Simulation summary

When Y on Si's site in diamond cubic Si in Fd-3m (charge 0, spin 1/2, about C1 symmetry, nucleus: Si with 4 Si at 2.35 to 2.36 Å, 5.32 Å from the atom with the most spin) is calculated with DD-PBE0 on HSE06 geometries (remark: sensitive to the k-mesh), the net spin on the atom (in its Voronoi cell) is 0.025 electrons. When the reaction 3 MoBr4(g) + 7 SiHCl3(g) + H2(g) → Mo3Si(s) + 6 SiBr2Cl2(g) + 9 HCl(g) is calculated with CCSD(T) with measured sublimation enthalpies and rev-vdW-DF2's formation energy of the solid, the reaction enthalpy at 298 K is -3.47 eV. We ran transition-state theory with Eckart tunneling on CCSD(T)//ωB97X-D3(BJ) on the gas-phase silylation Ti(CH3)Cl3 + Si2H6 → Ti(SiH3)(CH3)Cl2 + SiH3Cl (remark: not checked against measurements; its basis overbinds saddles with such heavy atoms, so the barrier is probably too low) and found that its log10 of the rate constant in cm³ molecule⁻¹ s⁻¹ (100 °C, high-pressure limit) is -40.4, its log10 of the rate constant in cm³ molecule⁻¹ s⁻¹ (200 °C, high-pressure limit) is -35.0, its log10 of the rate constant in cm³ molecule⁻¹ s⁻¹ (300 °C, high-pressure limit) is -31.5 and its log10 of the rate constant in cm³ molecule⁻¹ s⁻¹ (400 °C, high-pressure limit) is -29.0. We ran rev-vdW-DF2 on the surface reaction CH₃C(CH₂)CH₃(ads) + O(ads) → CH₃C(CH₂)CH₂(ads) + OH(ads) on Mo(110) and found that its C-H distance in the transition state (breaking bond) is 1.57 Å, its H-O distance in the transition state (forming bond) is 1.18 Å, its magnitude of the transition state's imaginary frequency (rigid slab) is 1133 cm-1, its net Bader charge on the adsorbate in the transition state is -1.61 e and its zero-point correction to the forward barrier is -0.13 eV. When the reaction [C6H4N3]* + RuO4 → [C6H4N3]O2RuO2* at a full inhibitor layer of benzotriazole (bound by benzotriazole + OH* → C6H4N3* + H2O; 2.1 per nm²), less one molecule per cell, on amorphous SiO2 with 4.1 OH per nm² (1.45 nm² cell, gas at 10 Pa) is calculated with transition-state theory on rev-vdW-DF2//r²SCAN+rVV10 (remark: not checked against measurements; a higher saddle may lie on the way; an unconfirmed saddle; one patch of a glass that a learned potential made; the reference layer relaxed to a lower form; the slab has a lower form; with estimated vibrations), the Arrhenius activation energy of the reaction from the adsorbed state (250 °C) is 0.65 eV, the log10 of the rate constant of the reaction from the adsorbed state in s⁻¹ (250 °C) is 5.8, the log10 of the reverse rate constant in s⁻¹ (250 °C) is 4.1 and the log10 of the forward rate per site in s⁻¹, ignoring the reverse reaction (250 °C) is -2.7. When zinc blende gallium phosphide (300 K, relaxation-time approximation) is calculated with HSE06 (partly with r²SCAN force constants) + Boltzmann transport (3- and 4-phonon and isotope scattering), the phonon mean free path (below which 10% of the heat is carried) is 70 nm, the phonon mean free path (below which 50% of the heat is carried) is 840 nm and the phonon mean free path (below which 90% of the heat is carried) is 4500 nm. We ran r²SCAN+rVV10 on the rutile phase of TiO₂ ((110) film at -3% biaxial strain, space group Imma) (remark: not checked against measurements; functionals give different space groups) and found that its strain energy relative to the stress-free cell is 113.6 meV per formula unit and its mean in-plane stress (positive if tensile) is -19.8 GPa. We ran r2SCAN meta-GGA on an O atom (bonded to 1 In, 2 Ga and 1 Zn at 1.90 to 2.27 Å) in amorphous InGaZnO4 (cooled at 270 K/ps) (defect-free, quenched sample 7) (remark: such values missed their lab check; a learned potential made the glass; the sign means little, as η is near 1) and found that its quadrupole coupling C_Q of ¹⁷O is -2.14 MHz and its field-gradient asymmetry η is 0.91. We ran B3LYP-D4/C-PCM with no outer waters on aqueous [Ca(C2H6O7P2)(H2O)5] (capped trigonal prismatic, singlet, ligand bound by 2 phosphoryl O, protonated at alcohol O and phosphoryl O ×2; ligand, in any protonation state: 1-hydroxyethane-1,1-diphosphonate) and found that its shortest bond length from Ca to the ligand's phosphoryl O is 2.303 Å, its longest bond length from Ca to the ligand's phosphoryl O is 2.372 Å, its shortest bond length from Ca to water is 2.411 Å and its longest bond length from Ca to water is 2.510 Å. When a Si atom (bonded to 1 N at 1.63 Å, 1 O at 1.64 Å, 1 Ge at 2.37 Å and 1 Si at 2.39 Å; bonded to the added N; 0.8 Å into the Si0.5Ge0.5 from the interface) at an O vacancy with added N (charge -1; 0.1 Å into the Si0.5Ge0.5 from the interface) in a stack of SiO₂-capped Si₀.₅Ge₀.₅(001) pseudomorphically strained to silicon is calculated with HSE06 hybrid DFT (remark: one small model of the interface; the alloy is an ordered stand-in; includes a wider rearrangement of the stack; atoms move off their sites), the intrinsic-atomic-orbital (IAO) charge of Si (ground state) is 1.05 e. When pristine AlN(101̄0) after adsorption of 2.2 HF/nm² (0.93 nm² cell) is calculated with r²SCAN+rVV10 (remark: from a provisional projection), the mean ICOHP of the intact back bonds to Al before the modification (surface N bonded to 1 H of the added atoms) is -6.81 eV and the mean ICOHP of the intact back bonds to Al after the modification (surface N bonded to 1 H of the added atoms) is -5.53 eV. We ran r²SCAN-D4//ωB97X-D3(BJ) on the ionizing collision of an electron with a free MoCl₂Br₃ molecule producing MoClBr₃ + Cl⁺ + 2e (remark: not checked against measurements) and found that its thermochemical threshold energy at 0 K is 15.04 eV.